## Na2LiCoH6 (Fm-3m, No. 225)
v2-sregTM results
effective mass of electrons: 0.93 m0

## Na2NiCl5 (I4mm, No. 107)
DFT-PBEsol results
remark: doubtful: it relaxed to a cell whose proportions differ from the given one's by over 8%
effective mass of electrons: 1.25 m0